Simulation summary

Zn replacing Cu at the (211) twin in θ CuAl2 (substituting for Cu 2.8 Å from the boundary plane, one solute atom per 0.74 nm²) was studied in r2SCAN meta-GGA (remark: not checked against measurements), where its E_seg relative to a substitutional site in bulk CuAl2 (negative if bound) equals 0.12 eV.